Calculated properties

When a surface Mo atom (bonded to O and 10 Mo, and to I of the adsorbate; 1.1 Å below the adsorbate-free surface's top heavy atom; one of 4 alike) beside reacted SiH2I2 (split into SiH2 (on O) and 2 × I (on Mo)) on (110) surface of molybdenum with a 2×1 superstructure of oxygen in threefold hollows at half-monolayer coverage (coverage 0.89 per nm²) is calculated with r²SCAN+rVV10 (remark: other products may be lower), the Mo-O bond distance is 2.07 Å, the min. Mo-Mo bond distance is 2.59 Å, the longest Mo–Mo bond length is 3.25 Å and the interatomic distance of the Mo-I bond (substrate to adsorbate) is 2.97 Å.
When the reaction H* + H* → H2(g) (recombinative desorption) at neighbouring atoms of two dimers in one row (Si-H and C-H) on H-covered Si(001)-2×1 (2.36 nm² cell) is calculated with rev-vdW-DF2//r²SCAN+rVV10 (remark: r2SCAN+rVV10 missed its lab check on barriers), the activation energy is 2.90 eV and the reverse barrier from the adsorbed products is 0.38 eV.
We ran rev-vdW-DF2 on CH3* → CH2* + H* on the Al-terminated Al3Ta(110) surface (remark: this method missed its lab check) and found that its intrinsic activation energy of the surface step, from the adsorbed reactant is 1.52 eV.
We ran HSE06 on N on O's site in HfSiO4 [I41/amd] (charge +3, spin 1, about C1 symmetry, nucleus: O with 1 Si at 1.63 Å and 2 Hf at 2.10 to 2.34 Å, 2.69 Å from the atom with the most spin) (remark: this charge is never the stable one; a lower, rearranged state exists) and found that its ¹⁷O A_iso is -4.71 MHz, its b(¹⁷O) in A∥ = a + 2b is -2.36 MHz, its C_Q(¹⁷O) is -3.02 MHz, its asymmetry parameter η is 0.88, its Voronoi spin population of the atom is 0.025 electrons and its atomic s spin population ρ_s (PAW sphere) is 0.001 electrons.
We ran rev-vdW-DF2 on Ta in place of one Cu atom 5.4 Å below the Cu(100) surface and found that its h_Ta above the clean-surface top atomic plane is -5.29 Å, its off-center displacement of Ta is 0.07 Å, its minimum Ta–Cu interatomic distance is 2.58 Å, its Ta Bader charge is 1.01 e and its maximum displacement of the host atoms is 0.17 Å.
When polar orthorhombic (Pca21) ZrO2 with Y on 12.5% of the cation sites and compensating vacancies on 3.12% of the O sites, with the dopants filling adjacent cation planes in turn, normal to the polar phase's c axis (stress-free, Zr28Y4O62 cell, single domain, axis 1 the long one and 3 along the polarization as counted from fluorite) is calculated with r2SCAN (remark: not checked against measurements; the polar phase is strongly distorted), the piezoelectric coefficient d31 is 2.6 pm/V, the piezoelectric coefficient d32 is -4.5 pm/V, the piezoelectric coefficient d15 is 1.6 pm/V and the piezoelectric coefficient d24 is 16.1 pm/V.
We ran r2SCAN on the 36 In atoms in amorphous In-Ga-Zn oxide (In:Ga:Zn = 3:1:2) (defect-free, quenched sample 4) (remark: not checked against measurements; a learned potential made the glass) and found that its average initial-state In 1s binding energy shift of the 16 atoms coordinated by 5 O, relative to the average over all In atoms is 0.14 eV and its average initial-state In 1s binding energy shift of the 19 atoms coordinated by 6 O, relative to the average over all In atoms is -0.14 eV.
We ran RPBE//r²SCAN+rVV10 on the reaction Al(CH3)3(g) → Al(CH3)2* + CH3* (dissociative adsorption; Al(CH3)2 goes to the As atom and CH3 to the Ga atom) at a threefold atom at the trench's edge and the dimer atom that it bears (bare Ga and bare As) on clean GaAs(001) beta2(2x4) (2.55 nm² cell) (remark: not checked against measurements) and found that its adsorption energy before reaction (negative if bound) is -0.07 eV and its ΔE_rxn from the separated reactants to the product is -0.29 eV.
When Al(C2H5)2(acac)* on Al–Ir-terminated IrAl(110) (acac: acetylacetonate) is calculated with r²SCAN+rVV10//rev-vdW-DF2 (remark: the same calculation in rev-vdW-DF2 missed its lab check on binding energies; a bond is so stretched that an adsorbate may be little more than its pieces), the ΔG_ads (harmonic approximation, 200 °C, 10 Pa) is -0.64 eV, the ΔG_ads (harmonic approximation, 300 °C, 10 Pa) is -0.26 eV and the ΔG_ads (harmonic approximation, 400 °C, 10 Pa) is 0.12 eV.
When *CH3CH2CHC → *CH3CHCHC + *H on C54-TiSi2(111) (Si-terminated) is calculated with rev-vdW-DF2, the carbon-hydrogen distance in the activated complex (bond being broken) is 1.88 Å, the ν‡ (magnitude of the imaginary frequency, fixed slab) is 62 cm^-1, the transition-state net Bader charge of the adsorbate is -2.12 e and the ZPVE correction to the forward barrier height is -0.13 eV.
We ran r²SCAN+rVV10 on one triplet O2 molecule in Si40C44H60 model of a-SiC:H at 42 at% H (at one cell's bottleneck, centred 1.66 Å from the nearest atom of the undisturbed glass, closest contact O to H 1.99 Å, at the transition state) (remark: the glass is a bond-switching model; the search can miss sites where the gas takes an electron or reacts) and found that its highest harmonic vibrational wavenumber of the guest in the rigid glass is 1580 cm^-1, its harmonic wavenumber ν̃ of the 2nd highest guest mode in a rigid glass matrix is 260 cm^-1, its harmonic vibrational frequency of the guest's 3rd highest mode with the glass atoms frozen is 200 cm^-1, its 4th highest harmonic normal-mode frequency of the gas species with the glass network fixed is 170 cm^-1 and its 5th highest harmonic normal-mode frequency of the gas species with the glass network fixed is 130 cm^-1.
When a recoiling Ge atom in SiGe [F-43m] (bonded to 4 Si, 144-atom cell at 0 K, kicked along [-0.08 -1 -0.75], 33° from pointing at a bonded neighbour, on a line that passes 0.6 Å from the Ge atom 3.9 Å ahead) is calculated with r²SCAN molecular dynamics (remark: not checked against measurements; the atoms were still rearranging at a trajectory's end; the damage lies in a narrow window, as a stronger kick left none), the minimum recoil energy to leave any persistent lattice defect is 16.4 eV and the TDE for Frenkel pair production (PKA or any other atom) is 49.1 eV.
When a single Mo atom adsorbed on clean AlN(10-10) (unreacted with the surface) is calculated with PBEsol (remark: the same calculation in r2SCAN+rVV10 missed its lab check), the energy required to remove the adatom from the surface to vacuum as a free atom is 2.94 eV.
When the intermediate in the aqueous cleavage of the In-O bond of In(OH)2(H2O)-OGa(OH)2(H2O) (a cluster model of an oxide of In, Ga, Zn or Sn, such as IGZO or ITO) by HCl (3 further explicit waters, etchant at 1 mol/L, its parts already together, a path on which the metal first binds the new group; at this point: with the bond whole and a new group other than water on the metal) is calculated with B3LYP-D4/C-PCM, the length of the In–O bond to the leaving group is 2.213 Å, the In–Cl distance to the incoming group is 2.473 Å and the entering group–reaction centre–leaving group bond angle is 174 deg.
We ran ωB97M-V without VV10//ωB97X-D3(BJ) on gaseous TiCpH3 (name: (cyclopentadienyl)trihydridotitanium) (remark: not checked against measurements) and found that its static electronic polarizability (α_xx + α_yy + α_zz)/3 is 13.9 Å3.
We ran HSE06-D3(BJ)//r²SCAN+rVV10 on the reaction Mo(cht)(CO)3 → Mo(cht)(CO)2* + CO (Mo(cht)(CO)3 = tricarbonyl(cycloheptatriene)molybdenum) at a full inhibitor layer of bis(dimethylamino)dimethylsilane (bound by SiMe2(NMe2)2 + H* → SiC4H12N* + C2H7N; 2.1 per nm²) on amorphous SiO2 with 4.1 OH per nm² (1.45 nm² cell) (remark: not checked against measurements; one patch of a glass that a learned potential made; other bonds change too; the slab has a lower form) and found that its reaction energy to the adsorbed products, relative to the separated reactants is 0.89 eV and its energy of the separated products relative to the separated reactants is 1.04 eV.